Simulation summary

formula	space group	system	theory	remark	A_iso(¹³⁹La) [MHz]	b(¹³⁹La) (A∥ = a_iso + 2b) [MHz]
hexagonal La2O3	P-3m1	vacancy of O next to interstitial H, charge -3, spin 1, on the O site with 4 La at a mean 2.39 Å, about C3v symmetry, nucleus: La with 7 O at 2.37 to 2.79 Å, 3.87 Å from the atom with the most spin, mean of 3 alike	DD-PBE0 on HSE06 geometries	hardly checked against measurements for such a metal; not fully relaxed; the orbital term is left out, and may be large; the isotropic part lacks core polarization	-0.10	1.55